ReTc3Y2 in P63/mmc, #194 / DFT-r2SCAN / enthalpy of formation -0.18 eV per atom
BiCs4NaSe in R3m, #160 / DFT-HSE06 / calculated lowest direct bandgap 0.53 eV / mass per unit volume 3.56 g/cm³ / energy relative to competing phases 82 meV atom⁻¹
Cl2F2MgTl2 in I4/mmm, #139 / DD-r²SCANH with spin-orbit coupling / DD-r2SCANH minimum direct gap minus fundamental gap 0.02 eV
BaPbBr3Cl in Pmn21 / DFT-r2SCAN / volume 31.4 Å³ per atom
AuCs2H in P4/mmm, #123 / DFT-r2SCAN / mass per unit volume 5.73 g/cm³ / energy relative to competing phases 28 meV atom⁻¹ / cohesive energy (E_coh) 2.07 eV per atom
K4P2Zn in R-3m, #166 / DFT-HSE06 / calculated electronic band gap 1.69 eV
Al2Si4Sr3 in P-3m1, #164 / anisotropic Eliashberg theory in PBEsol / anisotropic Eliashberg T_c 4.3 K
Li2O4SiSr in P3121, #152 / DFT-r2SCAN / optical permittivity ε_opt 2.83 / frequency of the softest optical mode at the Brillouin-zone center 96 1/cm / highest optical phonon frequency for q → 0 including the nonanalytic term 977 1/cm / mean wavenumber of the polar vibrational modes 239 1/cm